{"formula": "Y2V2O7", "sg": "Fd-3m", "case": "In substituting for V, 1 in 8", "xc": "PBEsol+DMFT", "max. long-lived d moment (PM state) [μ_B]": 0.955, "instantaneous d-shell moment (maximum over sites) [μ_B]": 1.544}
{"formula": "Ti2NbCN2", "sg": "I4mm", "case": "(110) surface plane, slab thickness = 4.3 Å", "xc": "PBEsol+DMFT", "max. long-lived d moment (PM state) [μ_B]": 0.084, "instantaneous d-shell moment (maximum over sites) [μ_B]": 1.607, "effective mass enhancement": 1.131}
{"formula": "MnPdTe (manganese palladium telluride)", "sg": "R3m", "xc": "PBEsol+DMFT", "max. long-lived d moment (PM state) [μ_B]": 4.183, "instantaneous d-shell moment (maximum over sites) [μ_B]": 4.239}
{"formula": "Co2Ag2Cu", "sg": "C2/m", "case": "(001) surface, 5.5 Å film", "xc": "PBEsol+DMFT", "max. long-lived d moment (PM state) [μ_B]": 1.359, "instantaneous d-shell moment (maximum over sites) [μ_B]": 1.761, "effective mass enhancement": 4.424}
{"formula": "intermetallic Sc3Ru2Ga", "sg": "P4/mmm", "xc": "PBEsol+DMFT", "max. long-lived d moment (PM state) [μ_B]": 0.061, "instantaneous d-shell moment (maximum over sites) [μ_B]": 1.437, "effective mass enhancement": 1.048}
{"formula": "Mg2CuAs2O8", "sg": "P-1", "case": "neutral missing O atom (VO) (site 1 of 4), simulation box of 26 atoms", "xc": "PBEsol+DMFT", "max. long-lived d moment (PM state) [μ_B]": 0.865, "instantaneous d-shell moment (maximum over sites) [μ_B]": 0.943}
{"formula": "La2Co3RuGe4 (lanthanum cobalt ruthenium germanide)", "sg": "P-4m2", "xc": "PBEsol+DMFT", "max. long-lived d moment (PM state) [μ_B]": 0.446, "instantaneous d-shell moment (maximum over sites) [μ_B]": 1.466}
{"formula": "PtCoGe (platinum cobalt germanide)", "sg": "P3m1", "xc": "PBEsol+DMFT", "max. long-lived d moment (PM state) [μ_B]": 0.395, "instantaneous d-shell moment (maximum over sites) [μ_B]": 1.460, "effective mass enhancement": 1.533}
{"formula": "stannite-type Cu2ZnSiTe4", "case": "Ru-on-Zn substitution (RuZn), 1 in every 5 substituted", "xc": "PBEsol+DMFT", "max. long-lived d moment (PM state) [μ_B]": 1.416, "instantaneous d-shell moment (maximum over sites) [μ_B]": 1.891}
{"formula": "ScMnFe4", "sg": "F-43m", "case": "Os substituting for Fe, 1 in 16", "xc": "PBEsol+DMFT", "max. long-lived d moment (PM state) [μ_B]": 3.689, "instantaneous d-shell moment (maximum over sites) [μ_B]": 3.820}
{"formula": "Zr4NiS8 (zirconium nickel sulfide)", "sg": "C2/m", "xc": "PBEsol+DMFT", "max. long-lived d moment (PM state) [μ_B]": 0.386, "instantaneous d-shell moment (maximum over sites) [μ_B]": 1.060, "effective mass enhancement": 1.685}
{"formula": "Fe8Al5ZnGe2 (iron aluminum zinc germanide)", "sg": "I4mm", "case": "two widely spaced dopants", "xc": "PBEsol+DMFT", "max. long-lived d moment (PM state) [μ_B]": 1.478, "instantaneous d-shell moment (maximum over sites) [μ_B]": 2.091}
{"formula": "intermetallic Ti2CoPd", "sg": "P4/mmm", "xc": "PBEsol+DMFT", "max. long-lived d moment (PM state) [μ_B]": 0.402, "instantaneous d-shell moment (maximum over sites) [μ_B]": 1.651}
{"formula": "NbW3S4Se4", "sg": "P-6m2", "case": "neutral missing Se atom (VSe) (site 1 of 2), simulation box of 36 atoms", "xc": "PBEsol+DMFT", "max. long-lived d moment (PM state) [μ_B]": 0.223, "instantaneous d-shell moment (maximum over sites) [μ_B]": 1.690}
{"formula": "intermetallic CrFe4Ir", "sg": "F-43m", "case": "Pt-on-Ir substitution (PtIr), 1 in every 4 substituted", "xc": "PBEsol+DMFT", "max. long-lived d moment (PM state) [μ_B]": 3.709, "instantaneous d-shell moment (maximum over sites) [μ_B]": 3.931}
{"formula": "intermetallic MnPtCu2", "sg": "P4/mmm", "xc": "PBEsol+DMFT", "max. long-lived d moment (PM state) [μ_B]": 3.854, "instantaneous d-shell moment (maximum over sites) [μ_B]": 3.951}
{"formula": "NiCuTe (nickel copper telluride)", "sg": "P4/nmm", "case": "(001) surface plane, slab thickness = 17.3 Å", "xc": "PBEsol+DMFT", "max. long-lived d moment (PM state) [μ_B]": 0.097, "instantaneous d-shell moment (maximum over sites) [μ_B]": 0.941, "effective mass enhancement": 1.288}
{"formula": "TiCu2Al", "sg": "Fm-3m", "xc": "PBEsol+DMFT", "max. long-lived d moment (PM state) [μ_B]": 0.132, "instantaneous d-shell moment (maximum over sites) [μ_B]": 1.661, "effective mass enhancement": 1.150}
{"formula": "In2MnTeO8", "sg": "Cmmm", "case": "Tl substituting for In, 12.5% Tl", "xc": "PBEsol+DMFT", "max. long-lived d moment (PM state) [μ_B]": 2.999, "instantaneous d-shell moment (maximum over sites) [μ_B]": 3.192}
{"formula": "YMnFeSi2 (yttrium manganese iron silicide)", "sg": "I-4m2", "case": "(100) surface plane, slab thickness = 3.8 Å", "xc": "PBEsol+DMFT", "max. long-lived d moment (PM state) [μ_B]": 3.211, "instantaneous d-shell moment (maximum over sites) [μ_B]": 3.423}
{"formula": "dolomite-type CaCoC2O6", "xc": "PBEsol+DMFT", "max. long-lived d moment (PM state) [μ_B]": 2.878, "instantaneous d-shell moment (maximum over sites) [μ_B]": 2.899}
{"formula": "D03 triiron aluminide", "case": "Pt-on-Fe substitution (PtFe) (next to 4 Al and 4 Fe), x_Pt = 8.33%", "xc": "PBEsol+DMFT", "max. long-lived d moment (PM state) [μ_B]": 2.366, "instantaneous d-shell moment (maximum over sites) [μ_B]": 2.643}
{"formula": "intermetallic PdPt5CoAl2", "sg": "Fmm2", "xc": "PBEsol+DMFT", "max. long-lived d moment (PM state) [μ_B]": 1.701, "instantaneous d-shell moment (maximum over sites) [μ_B]": 1.902}
{"formula": "intermetallic HfZr2", "sg": "P-62m", "case": "Nb-on-Zr substitution (NbZr) (next to 6 Hf and 6 Zr), 1 in every 24 substituted", "xc": "PBEsol+DMFT", "max. long-lived d moment (PM state) [μ_B]": 0.184, "instantaneous d-shell moment (maximum over sites) [μ_B]": 1.799}